Computed values

| compound | symmetry | case | functional | remark | mean electron mass [electron masses] |
|---|---|---|---|---|---|
| SnSi5 | P21/m | +2% biaxial strain in the (001) plane, other dimensions held | WC | doubtful: the gap is so narrow that the bands may be inverted | 0.32 |